Y₈Si₅As (space group #82), neutral Y vacancy (V_Y) (site 2 of 2), 28-atom supercell | r²SCAN | density of states within about 0.4 eV of the Fermi energy: 0.345 states/eV per atom
BaTiO3 (space group C2/m), (001) surface, 12.1 Å film | HSE06 | electron affinity (EA): 1.9 eV [lab value: BaTiO3 (P4mm): electron affinity 3.82 eV]
Pt3In7 (space group Im-3m), V substituting for In (4-fold site), 1 in 28 | LDA (remark: doubtful) | net spin magnetization integrated over the cell: 3.004 Bohr magnetons
Ba₂BiNbO₆ (010) surface (space group #12), 6.0 Å thin film | r2SCAN+rVV10 | E_surf: 0.6 J/m²